Simulation summary

formula; space group; theory; remark; net magnetization [μB per atom]
Li2BeSiO4; I-4; r2SCAN; -; 0.00
Sr5TeS4; R-3m; r2SCAN; -; 0.00
MnCaTeO6; P6_322, hexagonal; r²SCAN+U; -; 0.00
Mg2NdLi; Fm-3m, cubic; r2SCAN; 4f moments left out; 0.00
Li2MnSiS4; I-4; r2SCAN; -; 0.00
β-WP2; -; r²SCAN+rVV10; -; 0.00
NbPdCu3S4; P-42m, tetragonal; PBE; -; 0.00
Ho3Al11; Immm; PBE; 4f moments left out; 0.00
TlPF6; R-3m, rhombohedral; r2SCAN; -; 0.00
Na6ZnS4; P63mc; r2SCAN; -; 0.00
PbPdYLi; F-43m, cubic; PBE; -; 0.00
RbMnCrF6; F-43m; PBE; -; 0.89